Computed values

formula & space group & system & functional & remark & result \\
\hline
GaN(10-10) with one NH$_{2}$ on each top Ga and one H on each top N, after adsorption of 4.1 HF per nm² & - & lateral cell area of 0.99 nm² & r2SCAN+rVV10 & - & initial-state mean Bader charge of the surface gallium atoms that go on to bond 2 added F 1.69 e; mean Bader charge of surface Ga bonded to 2 added F, after modification 1.86 e; mean Ga–N back-bond length before modification, for back bonds that stay intact, surface Ga bonded to 2 of the added F 1.954 Å; mean Ga–N back-bond length after modification, intact back bonds of surface Ga bonded to 2 added F 1.986 Å \\
single Nb adatom on suspended single-layer 1H-MoS$_{2}$ in which one vertical S pair is replaced by O & - & - & RPBE on r2SCAN+rVV10 geometries & the same calculation in r2SCAN+rVV10 missed its lab check & E$_{TS}$ − E$_{free}$ atom for penetration through the sheet -0.50 eV; energy relative to an adatom on the pristine sheet at the transition state for passing through 1.66 eV \\
gaseous SiCl(SH) & - & name: chloro(sulfanyl)silicon & G0W0@ωB97X-D3(BJ)//ωB97X-D3(BJ) & not checked against measurements & binding energy of occupied level 8, counted from the highest, with levels of like energy grouped 23.1 eV; binding energy of occupied level 9, counted from the highest, with levels of like energy grouped 25.4 eV \\
cubic yttria & Ia-3 & Ge$_{\mathrm{Y}}$–O$_{\mathrm{i}}$, C1 geometry, q = +1 & PBEsol at r2SCAN's lattice & - & oxygen–oxygen bond distance in the defect centre 1.464 Å \\